Calculations on Cs₂KCoF₆ [Immm] with r²SCAN+U yield a F_vib including zero-point energy at 50 K of 36 meV/atom, a F_vib including zero-point energy at 100 K of 31 meV/atom, a F_vib including zero-point energy at 200 K of 11 meV/atom, a F_vib including zero-point energy at 298 K of -19 meV/atom, a F_vib including zero-point energy at 600 K of -153 meV/atom and a F_vib including zero-point energy at 1000 K of -389 meV/atom.
With DFT (r2SCAN), we obtain for Na₂LiIrO₄ [P2/m] a F_vib including zero-point energy at 50 K of 64 meV/atom, a F_vib including zero-point energy at 100 K of 63 meV/atom, a F_vib including zero-point energy at 200 K of 55 meV/atom, a F_vib including zero-point energy at 298 K of 39 meV/atom, a F_vib including zero-point energy at 600 K of -45 meV/atom and a F_vib including zero-point energy at 1000 K of -213 meV/atom.
Calculations on CaRh2P2 [I4/mmm] with DFT (r2SCAN) yield a F_vib including zero-point energy at 50 K of 39 meV/atom, a F_vib including zero-point energy at 100 K of 37 meV/atom, a F_vib including zero-point energy at 200 K of 23 meV/atom, a F_vib including zero-point energy at 298 K of 0.0 meV/atom, a F_vib including zero-point energy at 600 K of -115 meV/atom and a F_vib including zero-point energy at 1000 K of -326 meV/atom.
With DFT (r2SCAN), we obtain for CuMgScSe₃ [Cmcm] a F_vib including zero-point energy at 50 K of 26 meV/atom, a F_vib including zero-point energy at 100 K of 21 meV/atom, a F_vib including zero-point energy at 200 K of -1 meV/atom, a F_vib including zero-point energy at 298 K of -35 meV/atom, a F_vib including zero-point energy at 600 K of -181 meV/atom and a F_vib including zero-point energy at 1000 K of -435 meV/atom.
Calculations on CaGaO(BO3) [Ccc2] with DFT (r2SCAN) yield a F_vib including zero-point energy at 50 K of 88 meV/atom, a F_vib including zero-point energy at 100 K of 87 meV/atom, a F_vib including zero-point energy at 200 K of 78 meV/atom, a F_vib including zero-point energy at 298 K of 63 meV/atom, a F_vib including zero-point energy at 600 K of -15 meV/atom and a F_vib including zero-point energy at 1000 K of -170 meV/atom.
With DFT (r2SCAN), we obtain for BaHf₄(PO₄)₆ [R-3] a F_vib including zero-point energy at 50 K of 89 meV/atom, a F_vib including zero-point energy at 100 K of 88 meV/atom, a F_vib including zero-point energy at 200 K of 78 meV/atom, a F_vib including zero-point energy at 298 K of 63 meV/atom, a F_vib including zero-point energy at 600 K of -17 meV/atom and a F_vib including zero-point energy at 1000 K of -174 meV/atom.
With r²SCAN+rVV10, we obtain for P₂Se [P2₁/m] a F_vib including zero-point energy at 50 K of 43 meV/atom, a F_vib including zero-point energy at 100 K of 40 meV/atom, a F_vib including zero-point energy at 200 K of 25 meV/atom, a F_vib including zero-point energy at 298 K of 0.0 meV/atom, a F_vib including zero-point energy at 600 K of -116 meV/atom and a F_vib including zero-point energy at 1000 K of -328 meV/atom.
Calculations on GaCrSe₃ [Cmc2₁] with r²SCAN+rVV10 yield a F_vib including zero-point energy at 50 K of 32 meV/atom, a F_vib including zero-point energy at 100 K of 28 meV/atom, a F_vib including zero-point energy at 200 K of 10 meV/atom, a F_vib including zero-point energy at 298 K of -20 meV/atom, a F_vib including zero-point energy at 600 K of -152 meV/atom and a F_vib including zero-point energy at 1000 K of -387 meV/atom.
With DFT (r2SCAN), we obtain for Ca₂(Se₂O₅)(SeO₃) [P-1] a F_vib including zero-point energy at 50 K of 64 meV/atom, a F_vib including zero-point energy at 100 K of 62 meV/atom, a F_vib including zero-point energy at 200 K of 51 meV/atom, a F_vib including zero-point energy at 298 K of 32 meV/atom, a F_vib including zero-point energy at 600 K of -64 meV/atom and a F_vib including zero-point energy at 1000 K of -245 meV/atom.
With DFT (r2SCAN), we obtain for CuGaSeS [I2₁2₁2₁] a F_vib including zero-point energy at 50 K of 34 meV/atom, a F_vib including zero-point energy at 100 K of 30 meV/atom, a F_vib including zero-point energy at 200 K of 11 meV/atom, a F_vib including zero-point energy at 298 K of -18 meV/atom, a F_vib including zero-point energy at 600 K of -149 meV/atom and a F_vib including zero-point energy at 1000 K of -382 meV/atom.
With DFT (r2SCAN), we obtain for cotunnite-type BaH₂ a F_vib including zero-point energy at 50 K of 93 meV/atom, a F_vib including zero-point energy at 100 K of 90 meV/atom, a F_vib including zero-point energy at 200 K of 78 meV/atom, a F_vib including zero-point energy at 298 K of 61 meV/atom, a F_vib including zero-point energy at 600 K of -21 meV/atom and a F_vib including zero-point energy at 1000 K of -180 meV/atom.
With r²SCAN+rVV10, we obtain for BiCuSe₂ [Pnma] a F_vib including zero-point energy at 50 K of 20 meV/atom, a F_vib including zero-point energy at 100 K of 13 meV/atom, a F_vib including zero-point energy at 200 K of -15 meV/atom, a F_vib including zero-point energy at 298 K of -55 meV/atom, a F_vib including zero-point energy at 600 K of -220 meV/atom and a F_vib including zero-point energy at 1000 K of -500 meV/atom.